First-principles data

Calculations on Y6Ni2N (space group P21/c) with DFT-r2SCAN yield an average Bader volume of Y of 19.8 Å3, an average Bader volume of Ni of 34.4 Å3 and an average Bader volume of N of 16.1 Å3.
Calculations on GaMo4Se4S4 (space group F-43m) with DFT-r2SCAN yield an average Bader volume of Ga of 14.2 Å3, an average Bader volume of Mo of 13.4 Å3, an average Bader volume of Se of 25.0 Å3 and an average Bader volume of S of 22.7 Å3.
With DFT-r2SCAN, we obtain for Ca2N (space group Fd-3m) an average Bader volume of Ca of 17.1 Å3 and an average Bader volume of N of 23.0 Å3.
Calculations on Pa2AsN2 (space group P-3m1) with DFT-r2SCAN yield an average Bader volume of Pa of 18.3 Å3, an average Bader volume of As of 26.5 Å3 and an average Bader volume of N of 13.1 Å3.
With DFT-r2SCAN, we obtain for NiRhIr4 (space group P4/mmm) an average Bader volume of Ni of 9.7 Å3, an average Bader volume of Rh of 13.2 Å3 and an average Bader volume of Ir of 14.6 Å3.
With DFT-r2SCAN, we obtain for Ni5Al (space group C2/m) an average Bader volume of Ni of 12.0 Å3 and an average Bader volume of Al of 4.9 Å3.
Calculations on Sc5Pd4Si6 (space group Immm) with DFT-r2SCAN yield an average Bader volume of Sc of 11.1 Å3, an average Bader volume of Pd of 20.5 Å3 and an average Bader volume of Si of 18.6 Å3.
Calculations on Sr2TiTaO6 (space group P4/mmm) with r²SCAN+U yield an average Bader volume of Sr of 16.1 Å3, an average Bader volume of Ti of 7.3 Å3, an average Bader volume of Ta of 9.1 Å3 and an average Bader volume of O of 13.0 Å3.
With DFT-r2SCAN, we obtain for ScV2Ga4 (space group I4/mmm) an average Bader volume of Sc of 11.7 Å3, an average Bader volume of V of 12.2 Å3 and an average Bader volume of Ga of 18.4 Å3.
With r²SCAN+U, we obtain for BaLaCrTiO6 (space group F-43m) an average Bader volume of Ba of 19.4 Å3, an average Bader volume of La of 18.3 Å3, an average Bader volume of Cr of 7.3 Å3, an average Bader volume of Ti of 6.6 Å3 and an average Bader volume of O of 11.8 Å3.
With r²SCAN+rVV10, we obtain for RbSmS2 (space group R-3m) an average Bader volume of Rb of 27.5 Å3, an average Bader volume of Sm of 18.0 Å3 and an average Bader volume of S of 33.6 Å3.
With DFT-r2SCAN, we obtain for NbFeIrAl (space group F-43m) an average Bader volume of Nb of 12.7 Å3, an average Bader volume of Fe of 13.6 Å3, an average Bader volume of Ir of 24.9 Å3 and an average Bader volume of Al of 6.3 Å3.
Calculations on Cs2NaMoF6 (space group Fm-3m) with r²SCAN+U yield an average Bader volume of Cs of 31.2 Å3, an average Bader volume of Na of 8.4 Å3, an average Bader volume of Mo of 12.3 Å3 and an average Bader volume of F of 15.0 Å3.
With DFT-r2SCAN, we obtain for ZnPd2PtO6 (space group Cmmm) an average Bader volume of Zn of 9.5 Å3, an average Bader volume of Pd of 11.5 Å3, an average Bader volume of Pt of 16.4 Å3 and an average Bader volume of O of 10.3 Å3.
With r²SCAN+rVV10, we obtain for KInBrCl (space group P4mm) an average Bader volume of K of 22.6 Å3, an average Bader volume of In of 31.7 Å3, an average Bader volume of Br of 39.3 Å3 and an average Bader volume of Cl of 38.2 Å3.
With DFT-r2SCAN, we obtain for Ir4Zn2GaGe (space group P4/mmm) an average Bader volume of Ir of 17.5 Å3, an average Bader volume of Zn of 9.3 Å3, an average Bader volume of Ga of 9.8 Å3 and an average Bader volume of Ge of 10.9 Å3.
With r²SCAN+rVV10, we obtain for Rb2HgTeSe (space group P21/m) an average Bader volume of Rb of 31.1 Å3, an average Bader volume of Hg of 34.1 Å3, an average Bader volume of Te of 56.5 Å3 and an average Bader volume of Se of 43.7 Å3.
Calculations on Cr2Ru5Ir (space group Amm2) with DFT-r2SCAN yield an average Bader volume of Cr of 9.4 Å3, an average Bader volume of Ru of 14.5 Å3 and an average Bader volume of Ir of 16.6 Å3.
Calculations on KNaCu2Se2 (space group P-3m1) with DFT-r2SCAN yield an average Bader volume of K of 20.7 Å3, an average Bader volume of Na of 9.3 Å3, an average Bader volume of Cu of 18.4 Å3 and an average Bader volume of Se of 32.3 Å3.
Calculations on BaAgAuGeS4 (space group C2) with r²SCAN+rVV10 yield an average Bader volume of Ag of 21.3 Å3, an average Bader volume of Ba of 26.9 Å3, an average Bader volume of Au of 24.9 Å3, an average Bader volume of Ge of 12.6 Å3 and an average Bader volume of S of 26.6 Å3.
With r²SCAN+rVV10, we obtain for Na2GeBr4 (space group Pbam) an average Bader volume of Na of 10.0 Å3, an average Bader volume of Ge of 17.6 Å3 and an average Bader volume of Br of 38.3 Å3.
Calculations on La2MgGa4Al3 (space group P-4m2) with DFT-r2SCAN yield an average Bader volume of La of 24.0 Å3, an average Bader volume of Mg of 6.8 Å3, an average Bader volume of Ga of 28.8 Å3 and an average Bader volume of Al of 13.5 Å3.
With r²SCAN+U, we obtain for Ca2Mn2O7 (space group P-1) an average Bader volume of Ca of 11.9 Å3, an average Bader volume of Mn of 7.4 Å3 and an average Bader volume of O of 14.5 Å3.
With r²SCAN+rVV10, we obtain for TlAgHfSe3 (space group P21/m) an average Bader volume of Tl of 29.3 Å3, an average Bader volume of Ag of 18.6 Å3, an average Bader volume of Hf of 13.3 Å3 and an average Bader volume of Se of 29.6 Å3.
With DFT-r2SCAN, we obtain for LaCoRuSi2 (space group I-4m2) an average Bader volume of La of 20.3 Å3, an average Bader volume of Co of 14.0 Å3, an average Bader volume of Ru of 19.8 Å3 and an average Bader volume of Si of 15.5 Å3.
Calculations on Cs2RbMnCl6 (space group I4/mmm) with r²SCAN+U+rVV10 yield an average Bader volume of Cs of 41.2 Å3, an average Bader volume of Rb of 24.8 Å3, an average Bader volume of Mn of 9.3 Å3 and an average Bader volume of Cl of 33.6 Å3.
With DFT-r2SCAN, we obtain for thiospinel NiFe2S4 an average Bader volume of Ni of 12.2 Å3, an average Bader volume of Fe of 9.1 Å3 and an average Bader volume of S of 18.5 Å3.
Calculations on Pd4Bi (space group Imma) with DFT-r2SCAN yield an average Bader volume of Pd of 16.5 Å3 and an average Bader volume of Bi of 18.9 Å3.
With DFT-r2SCAN, we obtain for CuAl2O4 (space group Fd-3m) an average Bader volume of Cu of 10.5 Å3, an average Bader volume of Al of 3.2 Å3 and an average Bader volume of O of 12.3 Å3.
Calculations on W2Mn3Si (space group R-3m) with DFT-r2SCAN yield an average Bader volume of W of 15.8 Å3, an average Bader volume of Mn of 10.6 Å3 and an average Bader volume of Si of 12.8 Å3.
Calculations on ZrTiRu (space group Imma) with DFT-r2SCAN yield an average Bader volume of Zr of 15.9 Å3, an average Bader volume of Ti of 12.7 Å3 and an average Bader volume of Ru of 23.7 Å3.
Calculations on zinc blende BAs with DFT-r2SCAN yield an average Bader volume of B of 8.7 Å3 and an average Bader volume of As of 18.6 Å3.